We ran r²SCAN+rVV10 on Ga(CO₃)F in P2₁/m and found that its volume is 10.4 Å³/atom.
When Rb₂GeF₆ in P4₂/mnm is calculated with a fit to the RPA's screening (on r²SCAN's bands), the inverse range of the screening is 1.35 Å⁻¹.
When anti-PbO-type CoSe is calculated with r²SCAN+rVV10, the formation energy is -0.19 eV/atom. As measured, CoSe (P63/mmc) has a formation enthalpy of -14.6 kcal/mol (298 K).
When RhMo₂Te₄ in P-1 is calculated with HSE06+D3, the volume is 22.9 Å³/atom.
When Sc2Rh5AlB2 in P4/mbm is calculated with the RPA on formation and cohesion (on r²SCAN's orbitals), the formation energy by the RPA is -0.95 eV per atom and the cohesive energy by the RPA is 6.01 eV per atom.
When La₂Cu₂O₅ in Cc is calculated with r²SCAN+U, the shear modulus is 51 GPa and the Young's modulus is 137 GPa.
When ZrTcBN in Cmcm is calculated with r²SCAN, the shear modulus is 147 GPa and the Young's modulus is 377 GPa.
We ran r²SCAN on TaMoMn3Si in P63mc (remark: the magnetic order is undecided) and found that its largest atomic moment is 2.01 μB, its magnetisation is 0.00 T, its size of the spin polarisation at Fermi level is 0.00 % and its lead of parallel spins over the best other order is -38 meV per magnetic atom.
We ran r²SCAN+rVV10 on BiGeRuO₇ in P1 and found that its density is 6.35 g/cm³, its energy above competing phases is 21 meV/atom and its cohesive energy is 4.63 eV/atom.
When LiBaSr₂Sc₂GaAs₂O₅ in I-4m2 is calculated with r²SCAN (remark: or more), the hole mass in the heaviest direction is 50 mₑ.
We ran r²SCAN on Tm₃B₄₉C₇ in P1 (remark: 4f moments left out) and found that its net magnetic moment is 0.00 μB/atom.
We ran r²SCAN on Mn₂RhPt in I4/mmm and found that its bulk modulus is 163 GPa.